Simulation summary

Within r2SCAN meta-GGA, the (012) surface of LiBa3Cu2Se3F3 (Pmmn) is found to have a γ$_{surf}$ of 0.45 J m⁻².